According to HSE06 hybrid DFT, a near-interfacial H_i defect in the SiO₂-on-Si(001) structure (model #2) (bonded to 2 Si (charge +1) or 1 Si (charge -1), 0.1 Å into Si from interface 1) (remark: one site in one model; its rebonding leaves an atom further out short of a bond; this method missed its lab check) has an isotropic 29Si hyperfine splitting constant of the atom bearing the most spin density, in the 0 charge state of -246.8 MHz.
At the HSE06 hybrid DFT level, a Si vacancy with added 2 H near the interface of pseudomorphic Si0.75Ge0.25 on Si(001) (3.4 Å into the Si from interface 1) (remark: one site in one model; this method missed its lab check) shows an isotropic 29Si hyperfine splitting constant of the atom bearing the most spin density, in the -1 charge state of -417.0 MHz.
According to HSE06 hybrid DFT, an O vacancy with added NH near the interface of SiO2 on relaxed Si0.25Ge0.75(001) (z = 0.0 Å into amorphous SiO₂, with z = 0 at interface 1) (remark: one site in one model; the passivant doesn't stay bonded at the defect; its rebonding leaves an atom further out short of a bond; this method missed its lab check) has an isotropic 29Si hyperfine splitting constant of the atom bearing the most spin density, in the -1 charge state of -234.3 MHz.